First-principles data

Interstitial Cu at the intrinsic stacking fault on (111) in C in Fd-3m (charge +1, relative to its lowest site in the bulk) was studied in r2SCAN (VASP) (remark: not checked against measurements), where its segregation energy at a site with 10 carbon neighbours, 11.2 Å from the fault centre equals 0.019 eV.